Computed values

We ran HSE06-D3(BJ)//r2SCAN+rVV10 on the etch step (*O)SiF3 + HF(g) + iPrOH(g) → *OH + CH3(CH(CH3)(OH))(g) + SiF4(g) (HF breaking the last Si-O back bond, with iPrOH as the proton's relay; once the site has reacted with 1 HF) on hydroxylated α-quartz SiO2(0001) with 9.7 geminal silanols per nm² (1.44 nm² surface cell) (remark: not checked against measurements) and found that its co-adsorption energy of both molecules before reaction (negative if bound) is -1.39 eV, its reaction energy (from the separated reactants to the separated products) is -0.24 eV, its reaction energy (from the separated reactants to the adsorbed products, before desorption) is -0.68 eV and its desorption energy of both gaseous products is 0.44 eV.
When the etch step (*Si)2(*SiH)SiF + HF(g) + H2O(g) → (*Si)2SiF2 + *SiH2 + H2O(g) (HF breaking the Si-Si dimer bond, with H2O as the proton's relay; biaxially strained by +2%) on H-terminated Si(100)-(2×1) (one H per dimer atom) (1.23 nm² surface cell) is calculated with HSE06-D3(BJ)//r2SCAN+rVV10 with a ωB97M-V cluster correction (remark: not checked against measurements), the co-adsorption energy of both molecules before reaction (negative if bound) is -0.83 eV.
When the etch step (*Ge)2(*GeH)Ge(SH) + HF(g) + H2O(g) → (*Ge)2GeF(SH) + *GeH2 + H2O(g) (HF breaking the Ge-Ge dimer bond, with H2O as the proton's relay) on Ge(100) 2×1 with each dimer SH-capped on one atom and H-capped on the other, the SH-capped atoms all on the same side of the row (site Ge starting with bonds to S at 2.26 Å and to Ge at 2.45, 2.46, 2.50 Å, 1.28 nm² cell) is calculated with rev-vdW-DF2//r2SCAN+rVV10 (remark: not checked against measurements), the co-adsorption energy of both molecules before reaction (negative if bound) is -1.03 eV, the reaction energy (from the separated reactants to the separated products) is -0.23 eV, the reaction energy (from the separated reactants to the adsorbed products, before desorption) is -0.56 eV and the desorption energy of the gaseous product is 0.32 eV.
We ran HSE06-D3(BJ)//r2SCAN+rVV10 with a CCSD(T) cluster correction on the etch step (*N)SiF3 + HF(g) + HF(g) → *NH + HF(g) + SiF4(g) (HF breaking the last Si-N back bond, with a second HF as the proton's relay; once the site has reacted with 2 HF) on β-Si3N4(0001) with 6.0 F and 6.0 NH per nm² (1.50 nm² cell) (remark: not checked against measurements) and found that its co-adsorption energy of both molecules before reaction (negative if bound) is -0.72 eV, its reaction energy (from the separated reactants to the separated products) is -0.80 eV, its reaction energy (from the separated reactants to the adsorbed products, before desorption) is -1.36 eV and its desorption energy of both gaseous products is 0.56 eV.